Simulation summary

Q: What does LDA give for Pt$_3$SeS$_5$ in #156 (biaxially strained by +3% in the (0001) plane, cell otherwise fixed)?
A: The D(E) averaged from about 0.2 eV below to about 0.2 eV above E$_F$ is 0.084 states/eV per atom.

Q: What does PBEsol give for NaVSe$_2$ in #166?
A: The D(E) averaged from about 0.2 eV below to about 0.2 eV above E$_F$ is 1.098 states/eV per atom, the Fermi velocity averaged over the Fermi surface is 0.907 10⁵ m/s, the spin polarization near the Fermi level is 100 % and the largest atomic spin magnetic moment is 1.923 Bohr magnetons.

Task: estimate the r2SCAN result for PbSrFeBiO$_6$ in #216 (remark: not the ground state; doubtful).
Answer: D(E) averaged from about 0.2 eV below to about 0.2 eV above E$_F$ 0.096 states/eV per atom and spin polarization near the Fermi level 41.03 %

Task: estimate the PBEsol result for Zr$_4$Si$_3$Ge in #10.
Answer: D(E) averaged from about 0.2 eV below to about 0.2 eV above E$_F$ 0.426 states/eV per atom

Q: What does PBE give for ZrTaSiGe in #25 ((010) biaxial strain, ε = +1%)?
A: The D(E) averaged from about 0.2 eV below to about 0.2 eV above E$_F$ is 0.438 states/eV per atom.

Q: What does r2SCAN give for BaSrNbZrO6 in Pmmm?
A: The D(E) averaged from about 0.2 eV below to about 0.2 eV above E$_F$ is 0.258 states/eV per atom.

Q: What does RPBE give for Co$_3$PdGeSi$_3$ in #146 (uniaxially strained by -3.6% along [0001])?
A: The D(E) averaged from about 0.2 eV below to about 0.2 eV above E$_F$ is 0.425 states/eV per atom.

Q: What does optB88-vdW give for Ti2PbC in P63/mmc (-0.75% biaxial strain in the (0001) plane)?
A: The D(E) averaged from about 0.2 eV below to about 0.2 eV above E$_F$ is 0.530 states/eV per atom.

Task: estimate the LDA result for RuCo2Al in Fm-3m.
Answer: D(E) averaged from about 0.2 eV below to about 0.2 eV above E$_F$ 0.971 states/eV per atom, Fermi velocity averaged over the Fermi surface 2.226 10⁵ m/s, spin polarization near the Fermi level -36.06 % and largest atomic spin magnetic moment 1.391 Bohr magnetons

Task: estimate the LDA result for RePd$_9$ in #187.
Answer: D(E) averaged from about 0.2 eV below to about 0.2 eV above E$_F$ 1.753 states/eV per atom

Task: estimate the r2SCAN result for Ag$_2$Cu$_3$InSn$_2$ in #6.
Answer: D(E) averaged from about 0.2 eV below to about 0.2 eV above E$_F$ 0.325 states/eV per atom

Task: estimate the SCAN result for HfZr$_3$C$_4$ in #12 ((010) biaxial strain, ε = -1.5%).
Answer: D(E) averaged from about 0.2 eV below to about 0.2 eV above E$_F$ 0.129 states/eV per atom

Q: What does LDA give for Co$_5$Cu in #189 (+3.6% axial strain along [1$\bar{1}$00] at fixed cross-section)?
A: The D(E) averaged from about 0.2 eV below to about 0.2 eV above E$_F$ is 0.858 states/eV per atom, the spin polarization near the Fermi level is -61.46 % and the largest atomic spin magnetic moment is 1.567 Bohr magnetons.

Q: What does PBEsol give for Ni2GeSi in Pmm2 (+2.4% uniaxial strain along [001])?
A: The D(E) averaged from about 0.2 eV below to about 0.2 eV above E$_F$ is 0.319 states/eV per atom, the Fermi velocity averaged over the Fermi surface is 5.963 10⁵ m/s and the tension-positive uniaxial stress is 6.246 GPa.

Q: What does PBEsol give for PdNi3Ge2Si2 in Pm (at 5 GPa)?
A: The D(E) averaged from about 0.2 eV below to about 0.2 eV above E$_F$ is 0.270 states/eV per atom.

Q: What does PBE+D3(BJ) give for Al4Se3Te3 in P2/m (+1.5% biaxial strain in the (001) plane)?
A: The D(E) averaged from about 0.2 eV below to about 0.2 eV above E$_F$ is 0.164 states/eV per atom, the energy difference ΔE with respect to the unstrained lattice is 3.665 meV atom⁻¹ and the average in-plane stress (tensile positive) is 1.721 GPa.